Relaxed structures from a DFT study of CH3CH2CHC adsorbed on Al/Cu-terminated θ-CuAl2(101)

They can include metastable forms and reference structures, such as a clean host or a free molecule. Learned potentials proposed many of the starting structures, and made any amorphous part.

A slab (Al48C4Cu24H6), relaxed in rev-vdW-DF2 with the first 30 atoms held:
82
Lattice="12.0884 0 0 -3.0221 11.6434 0 0 0 25" pbc="T T F"
Al 3.979 2.763 6
Al 10.023 2.763 6
Al 0.957 6.644 6
Al 7.001 6.644 6
Al -2.065 10.525 6
Al 3.979 10.525 6
Cu 0 1.254 6.348
Cu 6.044 1.254 6.348
Cu 3.022 5.135 6.348
Cu 9.066 5.135 6.348
Cu 0 9.016 6.348
Cu 6.044 9.016 6.348
Al 0.957 3.626 6.696
Al 7.001 3.626 6.696
Al 3.979 7.507 6.696
Al 10.023 7.507 6.696
Al 0.957 11.388 6.696
Al 7.001 11.388 6.696
Al 2.065 1.235 7.896
Al 8.11 1.235 7.896
Al -0.957 5.116 7.896
Al 5.088 5.116 7.896
Al 2.065 8.997 7.896
Al 8.11 8.997 7.896
Cu 3.022 3.607 8.244
Cu 9.066 3.607 8.244
Cu 0 7.488 8.244
Cu 6.044 7.488 8.244
Cu 3.022 11.369 8.244
Cu 9.066 11.369 8.244
Al 5.092 2.101 8.595
Al 11.113 2.087 8.584
Al 2.042 5.959 8.617
Al 8.098 5.962 8.6
Al -0.97 9.846 8.58
Al 5.077 9.845 8.592
Al 0.96 11.332 9.739
Al 7.021 11.323 9.748
Al 0.957 3.562 9.764
Al 7.018 3.583 9.822
Al 3.98 7.445 9.752
Al 10.04 7.458 9.75
Cu 9.059 2.044 10.146
Cu 3.008 2.051 10.138
Cu 3.011 9.806 10.128
Cu 9.062 9.813 10.136
Cu -0.041 5.921 10.161
Cu 6.047 5.913 10.154
Al 0.961 0.505 10.495
Al 7.036 0.466 10.463
Al 3.995 4.405 10.528
Al 7.062 8.232 10.482
Al 0.973 8.264 10.5
Al 9.871 4.435 10.617
Al 5.053 1.934 11.592
Al 11.087 2.012 11.62
Al -0.969 9.782 11.639
Al 2.068 5.924 11.685
Al 5.029 9.772 11.678
Cu 3.033 0.44 12.023
Cu 9.119 0.382 12.017
Cu 0.011 4.326 12.032
Al 7.964 6.037 12.021
Cu 3.016 8.224 12.031
Cu 9.148 8.25 12.031
Cu 6.022 4.204 12.107
Al 1.641 2.514 12.341
Al 5.088 7.012 12.312
Al 1.686 10.328 12.331
Al 7.679 2.363 12.356
Al -1.348 6.437 12.354
Al 7.758 10.29 12.357
C 6.404 5.891 13.297
C 6.132 4.985 14.299
H 4.128 2.95 14.458
H 4.065 5.472 14.613
H 6.95 4.358 14.693
C 4.867 4.897 15.109
C 4.407 3.465 15.391
H 5.205 2.877 15.869
H 3.531 3.457 16.056
H 5.065 5.404 16.074

A slab (Al48C4Cu24H6), relaxed in rev-vdW-DF2 with the first 30 atoms held:
82
Lattice="12.0884 0 0 -3.0221 11.6434 0 0 0 25" pbc="T T F"
Al 3.979 2.763 6
Al 10.023 2.763 6
Al 0.957 6.644 6
Al 7.001 6.644 6
Al -2.065 10.525 6
Al 3.979 10.525 6
Cu 0 1.254 6.348
Cu 6.044 1.254 6.348
Cu 3.022 5.135 6.348
Cu 9.066 5.135 6.348
Cu 0 9.016 6.348
Cu 6.044 9.016 6.348
Al 0.957 3.626 6.696
Al 7.001 3.626 6.696
Al 3.979 7.507 6.696
Al 10.023 7.507 6.696
Al 0.957 11.388 6.696
Al 7.001 11.388 6.696
Al 2.065 1.235 7.896
Al 8.11 1.235 7.896
Al -0.957 5.116 7.896
Al 5.088 5.116 7.896
Al 2.065 8.997 7.896
Al 8.11 8.997 7.896
Cu 3.022 3.607 8.244
Cu 9.066 3.607 8.244
Cu 0 7.488 8.244
Cu 6.044 7.488 8.244
Cu 3.022 11.369 8.244
Cu 9.066 11.369 8.244
Al 5.063 2.077 8.616
Al 11.121 2.082 8.599
Al 2.052 5.965 8.581
Al 8.099 5.965 8.592
Al -0.974 9.85 8.584
Al 5.091 9.861 8.595
Al 7.002 3.564 9.75
Al 10.043 7.441 9.747
Al 3.982 7.452 9.741
Al 0.972 3.577 9.751
Al 0.958 11.324 9.766
Al 7.018 11.344 9.817
Cu -0.004 5.933 10.136
Cu 6.033 5.926 10.128
Cu 3.007 9.812 10.136
Cu 9.059 9.806 10.145
Cu 2.979 2.04 10.161
Cu 9.071 2.033 10.154
Al 7.015 0.523 10.524
Al 10.085 4.35 10.484
Al 3.992 4.385 10.499
Al 7.032 8.23 10.463
Al 0.962 8.27 10.498
Al 0.8 0.556 10.621
Al 2.052 5.903 11.64
Al 5.048 9.696 11.602
Al -0.999 9.777 11.621
Al 5.088 2.044 11.679
Al 8.051 5.889 11.677
Cu 3.034 0.445 12.033
Al 10.983 2.165 12.039
Cu 6.034 4.344 12.03
Cu 0.083 4.372 12.033
Cu 9.118 8.144 12.015
Cu 3.032 8.204 12.027
Cu 9.046 0.32 12.092
Al 8.098 3.123 12.31
Al 4.708 6.448 12.331
Al 1.651 10.284 12.348
Al 1.674 2.558 12.354
Al -1.309 6.409 12.357
Al 7.68 10.126 12.352
C 9.411 2.001 13.298
C 9.115 1.052 14.255
H 7.001 1.39 14.426
H 9.933 0.444 14.679
C 7.817 0.929 15.01
H 4.539 11.506 15.138
H 8.128 2.674 16.28
C 7.921 1.599 16.387
H 6.983 1.48 16.949
H 8.733 1.155 16.983

A slab (Al48C4Cu24H6), relaxed in rev-vdW-DF2 with the first 30 atoms held:
82
Lattice="12.0884 0 0 -3.0221 11.6434 0 0 0 25" pbc="T T F"
Al 3.979 2.763 6
Al 10.023 2.763 6
Al 0.957 6.644 6
Al 7.001 6.644 6
Al -2.065 10.525 6
Al 3.979 10.525 6
Cu 0 1.254 6.348
Cu 6.044 1.254 6.348
Cu 3.022 5.135 6.348
Cu 9.066 5.135 6.348
Cu 0 9.016 6.348
Cu 6.044 9.016 6.348
Al 0.957 3.626 6.696
Al 7.001 3.626 6.696
Al 3.979 7.507 6.696
Al 10.023 7.507 6.696
Al 0.957 11.388 6.696
Al 7.001 11.388 6.696
Al 2.065 1.235 7.896
Al 8.11 1.235 7.896
Al -0.957 5.116 7.896
Al 5.088 5.116 7.896
Al 2.065 8.997 7.896
Al 8.11 8.997 7.896
Cu 3.022 3.607 8.244
Cu 9.066 3.607 8.244
Cu 0 7.488 8.244
Cu 6.044 7.488 8.244
Cu 3.022 11.369 8.244
Cu 9.066 11.369 8.244
Al 5.075 2.084 8.581
Al 11.121 2.084 8.592
Al 2.048 5.969 8.584
Al 8.114 5.98 8.595
Al -0.967 9.845 8.599
Al 5.064 9.84 8.616
Al 0.977 3.56 9.747
Al 7.005 3.57 9.741
Al 3.98 7.442 9.766
Al 10.04 7.463 9.818
Al 0.973 11.34 9.75
Al 7.002 11.326 9.751
Cu 9.055 2.044 10.128
Cu 3.019 2.052 10.135
Cu -0.006 5.925 10.145
Cu 6.03 5.93 10.136
Cu 2.98 9.802 10.161
Cu 9.071 9.795 10.154
Al 1.018 0.469 10.484
Al 7.016 0.503 10.499
Al 10.054 4.348 10.463
Al 3.984 4.389 10.498
Al 7.016 8.285 10.524
Al 0.801 8.318 10.62
Al 5.075 2.022 11.639
Al 8.07 5.815 11.602
Al 2.024 5.895 11.621
Al 11.073 2.008 11.678
Al 5.089 9.806 11.68
Cu 3.106 0.491 12.032
Cu 9.058 0.462 12.03
Cu 0.052 4.263 12.015
Cu 6.054 4.322 12.027
Cu 3.034 8.207 12.033
Al -1.103 9.927 12.034
Cu 9.046 8.083 12.094
Al 7.731 2.566 12.331
Al 4.674 6.403 12.348
Al 8.1 10.884 12.311
Al 1.713 2.528 12.357
Al -1.387 6.244 12.353
Al 1.675 10.32 12.354
C 9.417 9.764 13.296
C 9.129 8.817 14.258
H 7.016 9.154 14.446
H 9.951 8.211 14.676
C 7.838 8.695 15.024
H 7.583 7.63 15.159
H 8.159 10.446 16.284
C 7.954 9.372 16.398
H 8.772 8.931 16.988
H 7.022 9.255 16.969

A slab (Al48C4Cu24H6), relaxed in rev-vdW-DF2 with the first 30 atoms held:
82
Lattice="12.0884 0 0 -3.0221 11.6434 0 0 0 25" pbc="T T F"
Al 3.979 2.763 6
Al 10.023 2.763 6
Al 0.957 6.644 6
Al 7.001 6.644 6
Al -2.065 10.525 6
Al 3.979 10.525 6
Cu 0 1.254 6.348
Cu 6.044 1.254 6.348
Cu 3.022 5.135 6.348
Cu 9.066 5.135 6.348
Cu 0 9.016 6.348
Cu 6.044 9.016 6.348
Al 0.957 3.626 6.696
Al 7.001 3.626 6.696
Al 3.979 7.507 6.696
Al 10.023 7.507 6.696
Al 0.957 11.388 6.696
Al 7.001 11.388 6.696
Al 2.065 1.235 7.896
Al 8.11 1.235 7.896
Al -0.957 5.116 7.896
Al 5.088 5.116 7.896
Al 2.065 8.997 7.896
Al 8.11 8.997 7.896
Cu 3.022 3.607 8.244
Cu 9.066 3.607 8.244
Cu 0 7.488 8.244
Cu 6.044 7.488 8.244
Cu 3.022 11.369 8.244
Cu 9.066 11.369 8.244
Al 5.063 2.078 8.614
Al 11.118 2.079 8.604
Al 2.055 5.968 8.581
Al 8.1 5.965 8.591
Al -0.979 9.85 8.584
Al 5.093 9.861 8.596
Al 0.972 3.579 9.748
Al 3.987 7.448 9.743
Al 10.042 7.442 9.748
Al 7.006 3.564 9.752
Al 0.958 11.322 9.763
Al 7.02 11.342 9.822
Cu -0.003 5.933 10.133
Cu 6.037 5.919 10.13
Cu 3.012 9.812 10.137
Cu 9.056 9.805 10.149
Cu 2.974 2.038 10.158
Cu 9.064 2.03 10.153
Al 7.021 0.522 10.53
Al 3.997 4.383 10.498
Al 10.072 4.355 10.484
Al 7.035 8.219 10.463
Al 0.965 8.268 10.495
Al 0.799 0.551 10.62
Al 2.056 5.902 11.636
Al 5.051 9.691 11.602
Al -1.002 9.771 11.621
Al 5.079 2.04 11.656
Al 8.055 5.868 11.681
Cu 3.031 0.441 12.028
Al 10.978 2.176 11.983
Cu 6.048 4.331 12.029
Cu 0.087 4.375 12.028
Cu 9.115 8.136 12.016
Cu 3.036 8.2 12.027
Cu 9.053 0.317 12.112
Al 8.076 3.04 12.339
Al 4.711 6.436 12.332
Al 1.643 10.274 12.342
Al 1.666 2.551 12.352
Al -1.314 6.402 12.351
Al 7.669 10.105 12.353
C 9.45 1.988 13.313
H 6.54 0.987 14.091
C 9.41 1.056 14.328
H 10.346 0.531 14.585
C 6.947 1.359 15.047
H 6.977 2.458 14.995
C 8.317 0.763 15.324
H 5.221 11.309 15.436
H 6.235 1.082 15.836
H 8.692 1.119 16.304

A slab (Al48C4Cu24H6), relaxed in rev-vdW-DF2 with the first 30 atoms held:
82
Lattice="12.0884 0 0 -3.0221 11.6434 0 0 0 25" pbc="T T F"
Al 3.979 2.763 6
Al 10.023 2.763 6
Al 0.957 6.644 6
Al 7.001 6.644 6
Al -2.065 10.525 6
Al 3.979 10.525 6
Cu 0 1.254 6.348
Cu 6.044 1.254 6.348
Cu 3.022 5.135 6.348
Cu 9.066 5.135 6.348
Cu 0 9.016 6.348
Cu 6.044 9.016 6.348
Al 0.957 3.626 6.696
Al 7.001 3.626 6.696
Al 3.979 7.507 6.696
Al 10.023 7.507 6.696
Al 0.957 11.388 6.696
Al 7.001 11.388 6.696
Al 2.065 1.235 7.896
Al 8.11 1.235 7.896
Al -0.957 5.116 7.896
Al 5.088 5.116 7.896
Al 2.065 8.997 7.896
Al 8.11 8.997 7.896
Cu 3.022 3.607 8.244
Cu 9.066 3.607 8.244
Cu 0 7.488 8.244
Cu 6.044 7.488 8.244
Cu 3.022 11.369 8.244
Cu 9.066 11.369 8.244
Al 5.076 2.084 8.592
Al 11.118 2.084 8.582
Al 2.069 5.98 8.598
Al 8.094 5.968 8.585
Al -0.981 9.838 8.617
Al 5.077 9.845 8.597
Al 0.961 3.57 9.743
Al 7.019 3.562 9.747
Al 0.959 11.328 9.745
Al 10.025 7.443 9.768
Al 3.992 7.47 9.821
Al 7.017 11.339 9.752
Cu 3.009 2.043 10.129
Cu 9.061 2.05 10.136
Cu -0.014 5.93 10.137
Cu 6.036 5.925 10.14
Cu 3.031 9.792 10.153
Cu 9.024 9.8 10.163
Al 0.972 0.499 10.501
Al 7.062 0.463 10.488
Al 4.003 4.351 10.463
Al 10.026 4.388 10.498
Al 0.973 8.284 10.523
Al 6.84 8.32 10.624
Al 11.117 2.019 11.639
Al 2.02 5.821 11.62
Al 8.064 5.894 11.621
Al 5.031 2.004 11.67
Al -0.954 9.802 11.691
Cu 3.013 0.461 12.03
Cu 9.146 0.489 12.035
Cu 0.008 4.32 12.027
Cu 6.091 4.265 12.014
Cu 9.075 8.205 12.034
Cu 2.98 8.09 12.127
Al 4.932 9.923 12.056
Al 1.684 2.565 12.333
Al 4.66 6.259 12.321
Al -1.37 6.403 12.346
Al 2.037 10.855 12.294
Al 7.752 2.528 12.353
Al 7.716 10.319 12.355
C 3.359 9.781 13.318
C 3.067 8.944 14.372
H 5.006 8.061 14.661
H 2.044 8.922 14.785
H 3.328 6.173 15.04
C 4.07 8.217 15.227
C 3.556 6.909 15.827
H 4.331 8.91 16.051
H 2.632 7.077 16.401
H 4.3 6.464 16.503
